The (11-20) surface of CaNiO3 in R-3c (10.6 Å film) was studied in LDA, where its DOS within ~0.2 eV of E_F equals 0.677 states/eV per atom.
Within HSE06, Cd4SnS4Se in R3m is found to have a DOS within ~0.4 eV of E_F of 0.044 states/eV per atom.
Within vdW-DF-C09, the MgPd5Zn2 (100) surface in I4/mmm (10.2 Å film) is found to have a vacuum work function of 4.41 eV.
Within HSE06, a neutral missing Mo atom (v(Mo)) in MoPt3Ni3 in P63/m (28-atom cell, from the pure elements) (remark: doubtful: it includes the strain energy of another functional's geometry) is found to have a formation energy of 2.51 eV.
A neutral missing P atom (v(P)) (site 1 of 2) in K2P3 in Fddd (40-atom cell) was studied in r2SCAN, where its total magnetic moment per cell equals 1 Bohr magnetons and its largest atomic spin magnetic moment equals 0.169 Bohr magnetons.
Within r2SCAN+SOC, the (110) surface of ZrTaIr2 in P4/mmm (6.3 Å film) is found to have a surface energy of 2.33 J/m2.
Within PBEsol, the Rh4Ni3Ge (100) surface in I4/mmm (7.6 Å film) is found to have a surface energy of 2.31 J/m2.
Within r2SCAN, a neutral Ge-on-Si antisite (site 1 of 4) in Si8C7Ge in Amm2 (32-atom cell, from the pure elements) is found to have a formation energy of 0.99 eV.
NaLiTa2S4 in P-3m1 was studied in LDA (VWN), where its electron band mass equals 0.52 m_e.
O-site S (S(O)) in KZn2BO3Br2 in R32 (1 in 12) was studied in PBEsol, where its substitution energy E_sub equals 2.84 eV.
The (10-10) surface of LaScNiP2 in P63mc (3.5 Å film) was studied in HSE06, where its ionization potential (IP) equals 2.86 eV.
The (100) surface of In4GaTe4Se in Imm2 (6.4 Å film) was studied in PBEsol, where its vacuum work function equals 4.53 eV.
Within CAM-B3LYP, O-site P (P(O)) (next to 1 Al) in Ca3Al2O6 in I4/mmm (1 in 30) (remark: doubtful: the run may have ended in a false, metastable or unconverged electronic or spin state) is found to have a calculated width of the largest electronic gap close to E_F of 3.954 eV and a calculated highest occupied to lowest unoccupied eigenvalue gap of 0.000 eV.
Within r2SCAN, a thin (100)-oriented layer of MnGe4Se5 (about 9 Å thick) is found to have an electron affinity χ of 3.46 eV.
the Pd8Zn2As (001) surface in Immm (6.6 Å film) was studied in PBEsol, where its vacuum work function equals 5.07 eV.
Within r2SCAN, In6Ga2Bi in C2/m (remark: doubtful: it includes the strain energy of another functional's geometry) is found to have an E_form of 0.08 eV atom⁻¹.
Within r2SCAN, Ti3In in Fm-3m (remark: doubtful) is found to have a volume of 18.3 Å³ per atom.
Within r2SCAN, the InAl2As2Sb (100) surface in I-4m2 (8.5 Å film) is found to have a surface energy of 0.66 J/m2.
Within GW (G0W0 from r2SCAN), YWN3 in Ama2 is found to have a calculated smallest direct gap of 2.820 eV.
Within r2SCAN, the Z-phase TaCrN (100) surface in P4/nmm (12.0 Å film) is found to have a vacuum work function of 4.26 eV.
Within MACE-MPA-0 (machine-learned potential), Ba3AlInO6 in Cmcm is found to have a volume of 16.5 Å³ per atom.
ScPdAu4 in C2/m was studied in PBEsol (remark: without LO-TO splitting), where its maximum zone-center phonon frequency (no LO-TO splitting) equals 215 cm-1.
Co3SiGe3 in Cm was studied in SevenNet-0 (machine-learned potential) (remark: doubtful: the cell and its end members may not have kept one structure), where its mixing energy relative to Co3Ge4 and Co3Si4 in the C2/m structure equals -7.935 meV atom⁻¹.
Within rVV10, a neutral Cr-on-Sb antisite defect (Cr(Sb)) in CrSb3S8 in R-3m (24-atom cell) is found to have a mean outward displacement of first-shell atoms from the defect site of -0.192 angstrom and a max. displacement of host atoms of 0.230 angstrom.